First-principles data

[rev-vdW-DF2//r2SCAN+rVV10] aminated m-HfO₂(001) with 3.8 bridging NH₂ and 3.8 bridging OH per nm², etch step *Hf + *NH2 + HF(g) + NH3(g) → *Hf-F + NH3(g) + NH3(g) (HF turning NH2 into NH3, with NH3 as the proton's relay), 1.06 nm^2 surface supercell (remark: not checked against measurements; a lower path may exist; the surface is metastable, as it has a lower form): activation barrier (from the adsorbed state) = 0.06 eV, transition-state energy (relative to the separated reactants) = -1.18 eV, reverse barrier (from the adsorbed products) = 0.61 eV
[PW6B95-D3(BJ)//ωB97X-D3(BJ)] gas-phase abstraction from GaF₃ by atomic hydrogen to form GaF₂ and HF: reaction enthalpy at 298 K = -58.3 kJ/mol
[PBEsol ΔSCF on r2SCAN+rVV10 geometries] MgO(100) (clean surface), Al atom (bonded to 3 C, and to O of the surface) of intact adsorbed AlMe3, at a coverage of 0.71/nm² (remark: not checked against measurements): core-level Al 2p3/2 binding-energy shift (relative to Al bonded to 3 C in gaseous AlMe3) = -2.51 eV
[r2SCAN+rVV10] F adsorbed on clean Cu(111), coverage 4.6 nm⁻², 0.66 nm^2 surface supercell (remark: this method missed its lab check on level shifts): work function = 5.66 eV, change in work function from the unmodified surface = 0.71 eV
[r2SCAN+rVV10] Si0.5Ge0.5(100), with OH on each dimer's Si and H on its Ge, on alternate sides of the row, after replacing 3.3 OH per nm² by F, reaction OH(surface) + HF(g) → F(surface) + H2O(g), 1.23 nm^2 surface supercell (remark: this method missed its lab check on metals; one random arrangement of the alloy): mean reaction energy (from zero up to this coverage) = -0.40 eV, mean reaction energy (from 2.4 per nm² up to this coverage) = -0.39 eV
[optB88-vdW//rev-vdW-DF2] MoO(NH)(ad) → MoON(ad) + H(ad) on β-Mo₂N(001) (Mo/N-terminated) (remark: the same calculation in rev-vdW-DF2 missed its lab check): activation barrier from the adsorbed reactant = 1.64 eV
[r2SCAN+rVV10] hydrogenated amorphous silicon carbonitride (SiCN:H) with 39% H (modelled as Si36N22C28H54), reaction Si-C + H2S → Si-SH + H-C of one molecule with one Si-C bond, at one 1.9 Å bond picked as typical, with the attacked Si bonded to 1 N and 3 C, and the leaving C to 1 H and 3 Si at angles of 104°, 110° and 121° to the bond, with the molecule beside it, before it reacts (remark: the glass is a bond-switching model): Bader charge of the attacked Si = 2.78 e, Bader charge of the leaving C = -2.05 e, Bader charge of the molecule's S = 0.06 e, Bader charge of the transferred H = -0.07 e
[ωB97M-V//ωB97X-D3(BJ)] gaseous GaOF, name: fluorooxogallium: O 2p share of the orbital emptied by vertical ionization = 88 %, Ga 4p share of the orbital emptied by vertical ionization = 8 %, root-mean-square radius of the orbital emptied by vertical ionization = 1.0 Å
[PBE0-D3(BJ)//ωB97X-D3(BJ)] gaseous Re(O)H, name: hydridooxorhenium (remark: not checked against measurements): anion vertical detachment energy = 1.50 eV
[ωB97M-V//ωB97X-D3(BJ)] gaseous Ni(OH)(Me-amd), name: (N,N'-dimethylacetamidinato)(hydroxo)nickel: ground-state spin multiplicity = 3
[HISS] O vacancy in the vicinity of the a-Al₂O₃/a-ZrO₂ interface, d = 5.4 Å into a-ZrO₂ from interface 1, 3 Zr nearest neighbors, EF − EV(a-ZrO₂) = 0, O₂-molecule chemical potential (remark: one site in one model; a lower structure may be missing; not checked against measurements): formation energy (charge +2) = -3.32 eV
[transition-state theory on rev-vdW-DF2//r2SCAN+rVV10 (no better than guessing on published processes)] wurtzite CoO(0001) with 5.7 bridging OH per nm² (a model of cobalt's native oxide) versus amorphous SiO2 with 4.1 OH per nm², initial uptake of tricarbonyl(trimethylenemethane)ruthenium after the inhibitor acetylacetone (enol) (100 Pa; a full layer wherever it stays), precursor partial pressure 10 Pa (remark: this method missed its lab check on sticking probabilities; first steps on ideal surfaces, not a film's selectivity; one patch of a glass that a learned potential made; the reference surface relaxed to a lower form; the slab has a lower form; this approach missed its lab check on selectivity; this method nearly closes the oxide's gap; uptake on oxidised Co is rough): log10 of the uptake rate on oxidised Co over that on SiO2 (150 °C) = -18.6
[r2SCAN+rVV10] Rh(100) substrate with a pseudomorphic Ni coating: biaxial misfit strain (positive if stretched) (against its own fcc (100)) = 9.3 %, biaxial misfit strain (positive if stretched) (against bcc (100) at the same volume per atom) = -2.6 %
[r2SCAN with HSE06 band edges] Cu2O in Pn-3m, Cd on Cu's site (remark: such peaks were too low in GaN; this method missed its lab check on levels): emission peak if radiative (hole capture at charge 0) = 1.10 eV
[rev-vdW-DF2] CH3C(C)CH3 adsorbed on W(110): shortest bond from adsorbate C to surface W = 2.11 Å, longest C-C bond length within the adsorbate = 1.52 Å
[scalar-relativistic r2SCAN] isolated system of one neutral lithium atom and one neutral iridium atom, lowest electronic state found, unrestricted calculation: net number of unpaired spins (0.4 Å apart) = 0.00, net number of unpaired spins (0.45 Å apart) = 0.00, net number of unpaired spins (0.5 Å apart) = 0.00, net number of unpaired spins (0.6 Å apart) = 0.00, net number of unpaired spins (0.7 Å apart) = 0.00, net number of unpaired spins (0.8 Å apart) = 0.00